Within B3LYP-D4/C-PCM with 12 explicit outer waters, aqueous-phase [CeF3(H2O)3] (doublet state, octahedral geometry) is found to have a mean Ce–F bond distance of 2.273 angstrom, a mean Ce–O(water) bond distance of 2.594 angstrom, a no. of H-bonds donated to outer H₂O of 6 and a number of hydrogen bonds accepted from outer-sphere water molecules of 4.
tetragonal Hf0.5Zr0.5O2:Sc,P (P42/nmc, 3.12% Sc and 3.12% P relative to all cations) (cell and ions relaxed to zero stress, single Hf15Zr15ScPO64 SQS cell) was studied in r²SCAN+rVV10 (remark: not checked against measurements), where its VRH bulk modulus equals 194 GPa and its shear modulus (Voigt–Reuss–Hill average) equals 44 GPa.
an unsupported 8-cation-layer (101) slab cleaved from ferroelectric o-ZrO2 (Pca21) (polar c axis, in-plane lattice parameters relaxed, as-cut surface areas, clean surfaces, faces labeled by the as-cut polarization) was studied in r²SCAN+rVV10 (remark: not checked against measurements; the film left that phase as it relaxed, and what it became depends on the search), where its distance between cation planes 7 and 8, counting from the positively polarised side equals 1.561 angstrom.
one sulfur atom incorporated on the aluminum sublattice in the outermost plane of the aluminum-terminated (100) face of RuAl was studied in RPBE on rescaled rev-vdW-DF2 geometries (remark: the same calculation in rev-vdW-DF2 missed its lab check on pure metals), where its reaction energy for substituting S for Al, consuming H2S(g) and releasing H2(g) and Al(s) equals 0.38 eV and its seg. energy (ref. like site at depth 5.8 Å, negative favors this site) equals -1.62 eV.
Within RPBE on r²SCAN geometries, vacancy-mediated copper diffusion in cobalt disilicide (Fm-3m) (substituting for Si, as a complex with a vacant Si site) (remark: the same calculation in r2SCAN missed its lab check; a structure wasn't relaxed in its final electronic state) is found to have an activation energy for diffusion with a frozen-in vacancy concentration of 1.16 eV.
the reaction Al(iPr-amd)(CH3)* → Al(iPr-amd)* + CH3* on Al-terminated θ-CuAl2(001) (iPr-amd: N,N'-diisopropylacetamidinate) was studied in RPBE//rev-vdW-DF2 (remark: this method puts whole depositions too far uphill), where its surface reaction energy ΔE, each adsorbate in its own cell equals -0.02 eV.
An O atom (bonded to 2 In and 2 Zn; 3.21 Å from the defect) at an O vacancy holding one H (charge +1; as H on metal; the missing O was bonded to 2 In and 2 Zn; nearest metals Zn at 2.0 Å, In at 2.3 Å, Zn at 2.4 Å, In at 2.5 Å and Zn at 2.9 Å) in a-InGaZnO (In:Ga:Zn = 5:1:6) was studied in HSE06 on r²SCAN geometries (remark: such values missed their lab check; a learned potential made the glass), where its nuclear quadrupole coupling constant C_Q of ¹⁷O equals 3.12 MHz.
A Ta_{Si} center in disilicon dinitride oxide (Cmc2_1) was studied in DD-RSH-CAM (remark: this method missed its lab check on levels), where its zero-phonon energy for hole capture at a centre of charge 0 equals 4.66 eV, its Franck-Condon shift d_FC for capture of a hole by a center of charge 0 equals 1.01 eV, its average vibrational quantum for hole capture by a center of charge 0 equals 105 meV, its lower bound on the Huang–Rhys factor S for hole capture in charge state 0 equals 9.6, its classical barrier ΔE_b for non-radiative hole capture in the 0 charge state equals 3.32 eV and its E_em (radiative h⁺ capture, initial charge 0) equals 3.65 eV.
Ni2Ta9S6 (P-62m) (r2SCAN structure) was studied in HSE06 + Boltzmann transport with a constant mean free path (remark: the same calculation in r2SCAN missed its lab check; so anisotropic that a polycrystal's value can lie far from the mean), where its n_H(295 K) from the magnitude of the mean Hall coefficient equals 0.511 ×10²² cm⁻³ and its 295 K Hall mobility per nm of MFP equals 2.33 cm²/(V s).
A C atom (bonded to 3 H and Si, and to Ti of the surface; one of 2 alike) of intact adsorbed SiMe3(NHSiMe3) on bare C54-TiSi2(001) (coverage 0.64 per nm²) was studied in RPBE ΔSCF on r²SCAN+rVV10 geometries (remark: not checked against measurements; the thin slab distorts; the surface is metastable, as it has a lower form; a bond of the surface opens), where its core-level C 1s binding-energy shift (relative to C bonded to 3 H and Si in gaseous SiMe3(NHSiMe3), after adding the adsorbate-free surface's work function) equals -1.31 eV.
Within RPBE + transition-state theory with r²SCAN vibrations, Ta_Al-V_Al pair in tantalum trialuminide (I4/mmm) (D0₂₂ phase) (remark: the same calculation in r2SCAN missed its lab check on diffusion in compounds) is found to have a log₁₀(D_d / cm² s⁻¹) of the defect itself at 300 °C, perpendicular to the c axis of -14.4.
Ni-site P at the commensurate NiAl(110)/TaN(0001) heterointerface, with TaN in the WC structure type and Ta-terminated (A = 1.51 nm² per solute, coincidence lattice of 13:20 surface meshes, azimuthal rotation 16.1°, TaN strained by 1.5% and -0.6%) was studied in RPBE (remark: the same calculation in r2SCAN missed its lab check; an idealized interface, with no sites tried inside the TaN; the conductor would break within itself first), where its change in ideal work of separation per segregant atom, Rice-Wang thermodynamic model, segregant on the TaN fracture surface (negative if embrittling) equals -1.61 eV.
Ru_Cu in the outermost atomic layer of Cu(100) was studied in RPBE on rescaled rev-vdW-DF2 geometries (remark: the same calculation in rev-vdW-DF2 missed its lab check on pure metals), where its substitutional energy of Ru at the Cu site (μ_Ru and μ_Cu from the pure solids) equals 1.72 eV and its seg. energy (ref. like site at depth 5.4 Å, negative favors this site) equals 0.79 eV.
a single Pt adatom on bare InP(110) was studied in r²SCAN+rVV10 (remark: the adatom is metastable, as it's lower once it enters or rearranges the surface), where its distance to the closest P atom at the energetically most favorable site equals 2.41 angstrom, its height above the topmost atom of the clean surface at the most stable adsorption site equals 0.05 angstrom, its atoms-in-molecules (AIM) charge at the lowest-energy site equals -0.50 e and its abs(μ_spin) on the adatom (Hirshfeld, lowest site) equals 0.00 μB.
Within transition-state theory on RPBE, a lone cobalt adatom on Co(10-10) (remark: the same calculation in r2SCAN+rVV10 missed its lab check on barriers; the prefactor is assumed, and may be tenfold off) is found to have a rate constant k_ex(25 °C) per path for exchange with a surface atom of 2e-05 s⁻¹, a rate constant k_ex(100 °C) per path for exchange with a surface atom of 0.061 s⁻¹, a rate constant k_ex(250 °C) per path for exchange with a surface atom of 580 s⁻¹ and a rate constant k_ex(400 °C) per path for exchange with a surface atom of 92000 s⁻¹.
Within transition-state theory on ωB97M-V//r²SCAN+rVV10, (cyclopentadienyl)tris(dimethylamido)hafnium adsorbed on a full inhibitor layer of benzenethiol (bound by PhSH + NH2* → C6H5S* + NH3; 3.4 per nm²) on NH2/NH-terminated amorphous Si3N4 (4.3 NH2/nm², 4.3 NH/nm²) (1.16 nm² periodic slab, gas held at 10 Pa) (remark: not checked against measurements; one patch of a glass that a learned potential made; the slab has a lower form; with estimated vibrations) is found to have a log10 of the equilibrium fractional coverage by the intact molecule at 250 °C, ignoring reactions of -7.6.
Within ωB97M(2)//PBE0-D3(BJ), the gas-phase reaction W(NEt2)5 → WH(NEt2)4 + EtN=CHMe (remark: not checked against measurements) is found to have a reaction enthalpy at 298 K of 90.0 kJ/mol.
Within r²SCAN-D4//ωB97X-D3(BJ), the gas-phase electron-impact dissociative ionization CoHCl + e⁻ → Cl⁺ + CoH + 2e⁻ (remark: not checked against measurements) is found to have a thermodynamic energy threshold E_thr at 0 K of 16.99 eV.
Within rev-vdW-DF2//r²SCAN+rVV10, BCl3 adsorbed on bare α-quartz SiO2(0001), closed by siloxane bridges (coverage 0.70 per nm², intact) (remark: not checked against measurements) is found to have an adsorption energy, defined as E(adsorbate/surface) − E(surface) − E(free adsorbate) of -0.29 eV.
Within LAK on r²SCAN geometries, an O atom (bonded to 2 In, 1 Ga and 1 Zn at 1.99 to 2.20 Å) in amorphous InGaZnO4 (cooled at 270 K/ps) (defect-free, quenched sample 8) (remark: such values missed their lab check; a learned potential made the glass) is found to have a nuclear quadrupole coupling constant C_Q of ¹⁷O of -2.39 MHz.
Within optB88-vdW//r²SCAN+rVV10, the reaction MoOCl4 → MoCl4* + O* at a full inhibitor layer of acetylacetone (enol) (bound by Hacac → C5H7O2* + ½ H2; 3.3 per nm²) on bare Mo(110) (1.54 nm² cell) (remark: not checked against measurements; from a constrained structure, not a true saddle; the inhibitors move aside, over an unknown barrier) is found to have an E_TS − E(separated reactants) of -0.45 eV and an increase in TS energy caused by the inhibitor, relative to the uninhibited surface, each at its best site of 5.15 eV.
Within r²SCAN+rVV10//rev-vdW-DF2, molecularly adsorbed cyclohexa-1,3-diene on iridium (111) (chd: 1,3-cyclohexadiene) (remark: the same calculation in rev-vdW-DF2 missed its lab check on binding energies) is found to have a Gibbs adsorption energy within the harmonic approximation at 200 °C and 10 Pa of -1.54 eV, a Gibbs adsorption energy within the harmonic approximation at 300 °C and 10 Pa of -1.25 eV and a Gibbs adsorption energy within the harmonic approximation at 400 °C and 10 Pa of -0.95 eV.
Within r²SCAN+rVV10, one Au atom on free-standing monolayer 1H-MoS2 with one Mo vacancy (at the transition state for passing through) is found to have an absolute out-of-plane displacement from the sheet mid-plane of 0.42 angstrom, an atoms-in-molecules (AIM) charge on Au of 0.24 e, a Hirshfeld moment on Au of 0.20 μB, a total spin moment M_tot of 1 μB, a shortest Au-S distance of 2.38 angstrom and a shortest Au-Mo distance of 2.93 angstrom.
the reaction Rh(CH2CHCHCH2)* + O* → Rh(CH2CHCCH2)* + OH* on Rh(211) was studied in optB88-vdW//rev-vdW-DF2 (remark: the same calculation in rev-vdW-DF2 missed its lab check), where its ΔE‡ from the separately adsorbed reactants equals 1.73 eV.